First-principles data

CdMgS3Zn [Cm], neutral cadmium-site vacancy (V_{Cd}), 36-atom supercell, referenced to the pure elements | DFT-HSE06 (remark: doubtful: it includes the strain energy of another functional's geometry) | defect formation energy: 5.13 eV
AlC2Mn4Sn [P-6m2], neutral aluminum-site vacancy (V_{Al}), 32-atom supercell, referenced to the pure elements | DFT-PBEsol (remark: not the ground state) | defect formation energy: 2.40 eV
Co3Ga3Ge [R-3m], neutral cobalt on the germanium site (Co_{Ge}), 28-atom supercell, referenced to the pure elements | DFT-PBEsol | defect formation energy: 0.54 eV
O9Sr3TaTi2 [P-3m1], neutral strontium-site vacancy (V_{Sr}) (site 1 of 2), 30-atom supercell, referenced to the pure elements | SevenNet-0 (machine-learned potential) | defect formation energy: 3.17 eV
cubic ceria, neutral interstitial cerium (Ce_{i}), 24-atom simulation cell, O-rich chemical potentials | DFT-PBEsol | defect formation energy: 13.09 eV
In8SSe3Te4 [P3m1], neutral interstitial sulfur (S_{i}), 48-atom supercell, referenced to the pure elements | PBEsol+D3(BJ) (remark: doubtful: it includes the strain energy of another functional's geometry) | defect formation energy: -0.75 eV
Cu9In2Ti [C2/m], neutral titanium on the indium site (Ti_{In}), 36-atom supercell, referenced to the pure elements | DFT-r2SCAN | defect formation energy: -0.40 eV
Cr3V [P4/mmm], neutral oxygen interstitial (O_{i}), 32-atom simulation cell, V-rich chemical potentials | DFT-HSE06 (remark: doubtful: it includes the strain energy of another functional's geometry) | defect formation energy: -1.52 eV
OSb2Sr2Zn2 [P63/mmc], neutral strontium-site vacancy (V_{Sr}) (3-fold site), 42-atom supercell, referenced to the pure elements | DFT-r2SCAN | defect formation energy: 5.00 eV
Ga2In3P2Sb3 [Cm], neutral gallium on the phosphorus site (Ga_{P}) (next to 4 In), 30-atom supercell, referenced to the pure elements | PET-OMat-S (machine-learned potential) | defect formation energy: 1.52 eV
LaYZnAl [F-43m], neutral Al-on-Y antisite, 32-atom cell, from the pure elements | DFT (LDA) | defect formation energy: 0.73 eV
beta-technetium trichloride, neutral interstitial chlorine (Cl_{i}), 32-atom simulation cell, Cl-rich chemical potentials | rVV10 | defect formation energy: 1.52 eV
C5CrTi3Zr [R3m], neutral carbon-site vacancy (V_{C}) (site 1 of 5), 40-atom supercell, referenced to the pure elements | DFT-PBEsol (remark: doubtful: the cells may differ in a second way, such as a distortion that only some of them made, so their differences needn't come from the stated change) | defect formation energy: 0.82 eV
Rb2CrF5 [P4/mmm], neutral Cr vacancy, 32-atom cell, from the pure elements | r2SCAN+rVV10 | defect formation energy: 11.10 eV
Y3GeTe2 [P-3m1], neutral Te-on-Ge antisite, 24-atom cell, from the pure elements | WC (remark: doubtful: it includes the strain energy of another functional's geometry) | defect formation energy: -0.91 eV
Yb5Sn3 [I4/mcm], neutral Sn vacancy (10-fold site), 32-atom cell, Sn-rich | r2SCAN+D3(BJ) (remark: doubtful: it includes the strain energy of another functional's geometry) | defect formation energy: 3.34 eV
HfZr2Ti2N5 [Immm], neutral Zr vacancy, 50-atom cell, from the pure elements | DFT-PBEsol | defect formation energy: 3.34 eV
Sc8SeSi3Te4 [R-3m], neutral scandium-site vacancy (V_{Sc}) (next to 1 Se, 2 Si and 3 Te), 32-atom supercell, referenced to the pure elements | GAM (remark: doubtful: it includes the strain energy of another functional's geometry) | defect formation energy: 2.22 eV
TiSiO4 [F-43m], neutral O vacancy, 24-atom cell, from the pure elements | DFT-r2SCAN (remark: doubtful) | defect formation energy: 6.07 eV
ordered Cs1.5Rb0.5S [P-4m2], neutral cesium-site vacancy (V_{Cs}) (site 3 of 3), 24-atom supercell, referenced to the pure elements | DFT-PBEsol | defect formation energy: 2.62 eV
IrAgCu2Al4 [P3m1], neutral Ag vacancy, 32-atom cell, from the pure elements | DFT-HSE06 (remark: doubtful: it includes the strain energy of another functional's geometry) | defect formation energy: 0.12 eV
Pd14ZnAs [Amm2], neutral Zn-on-Pd antisite (site 1 of 7), 32-atom cell, from the pure elements | DFT-PBEsol | defect formation energy: -1.40 eV
CuSbSn [P3m1], neutral tin-site vacancy (V_{Sn}), 27-atom supercell, referenced to the pure elements | DFT (LDA) (remark: doubtful: it includes the strain energy of another functional's geometry) | defect formation energy: 1.51 eV
MoS6Se2W3 [P-6m2], neutral tungsten-site vacancy (V_{W}) (next to 6 S), 36-atom supercell, referenced to the pure elements | rVV10 | defect formation energy: 4.99 eV